{"formula": "In₃Ga₅As₈", "sg": "Pm", "xc": "PBEsol", "mean distance from the As site to its 4 nearest neighbours [Å]": 2.524}
{"formula": "NbSiC₂", "sg": "P6₃mc", "xc": "PET-OMAD-S (machine-learned potential)", "elastic constant C44 [GPa]": 47.49}
{"formula": "Mg₃Zn₂CdO₆", "sg": "Pm", "case": "-2.4% uniaxial strain along [010]", "xc": "r2SCAN", "volume [Å³/atom]": 12}
{"formula": "Ti2NiCu", "sg": "P21/m", "xc": "LDA", "lattice constant a [Å]": 6.038, "lattice constant b [Å]": 3.017, "lattice constant c [Å]": 6.451, "density [g/cm³]": 6.965, "mean distance to the nearest neighbour [Å]": 2.473, "β of the conventional cell [°]": 117.8}
{"formula": "RuCoMnNi", "sg": "Pmmm", "xc": "r2SCAN", "magnetic moment [μB/atom]": 1.7}
{"formula": "alpha-quartz SiO2", "sg": "P3221", "case": "-1% biaxial strain in the (0001) plane", "xc": "PBEsol", "strain normal to the (0001) plane [%]": 0.205}
{"formula": "HfSnTe4", "sg": "I-4", "case": "+2.4% biaxial strain in the (001) plane", "xc": "PBEsol", "remark": "doubtful: the gap is so narrow that the bands may be inverted", "hole mass (harmonic mean over directions) [m_e]": 0.534}
{"formula": "TiNi₂In", "sg": "Fm3̄m", "case": "+1.5% biaxial strain in the (001) plane, other dimensions held", "xc": "optB86b-vdW", "density of states within about 0.2 eV of the Fermi level [states/eV per atom]": 0.909, "mean Fermi velocity [10⁵ m/s]": 2.781}
{"formula": "scandium orthotantalate (ScTaO₄)", "sg": "P2₁", "case": "+4.5% biaxial strain in the (100) plane", "xc": "SevenNet-0 (machine-learned potential)", "energy relative to the unstrained cell [meV/atom]": 44.88, "mean in-plane stress, positive in tension [GPa]": 12.56}
{"formula": "SiSn", "sg": "Pmma", "xc": "PBEsol", "formation energy [eV/atom]": 0.3}
{"formula": "Cu₂GaInSe₄", "sg": "I4̄", "case": "+2.4% biaxial strain in the (001) plane, other dimensions held", "xc": "PBE", "remark": "doubtful: it includes the strain energy of another functional's geometry", "energy relative to the unstrained cell [meV/atom]": -16.67}
{"formula": "NaLiNb2O6", "sg": "R3", "case": "at 4.5 GPa", "xc": "PBEsol", "calculated band gap [eV]": 3.2}
{"formula": "SnSi7C8", "sg": "P3m1", "xc": "PET-OMAD-S (machine-learned potential)", "elastic constant C44 [GPa]": 113.9, "Poisson's ratio (Hill average)": 0.202, "Vickers hardness (empirical estimate) [GPa]": 22.40, "longitudinal speed of sound in a polycrystal [km/s]": 10.12, "transverse speed of sound in a polycrystal [km/s]": 6.183, "elastic Debye temperature [K]": 913.9}
{"formula": "La3NiO6", "sg": "Cmc21", "xc": "PBE+U", "volume [Å³/atom]": 16}
{"formula": "germanium(IV) oxide (GeO₂)", "sg": "Pccn", "case": "+3% biaxial strain in the (001) plane", "xc": "r2SCAN", "lattice constant a [Å]": 5.121, "lattice constant b [Å]": 9.036, "lattice constant c [Å]": 8.478, "density [g/cm³]": 3.543, "mean distance to the nearest neighbour [Å]": 1.738, "shortest distance from Ge to its first shell of neighbours [Å]": 1.726, "lab value": "unstrained GeO2 (phase not stated): density = 4.28 g/cm³"}
{"formula": "NiAuCu₂Sn₄", "sg": "P3m1", "xc": "PBE", "volume [Å³/atom]": 20}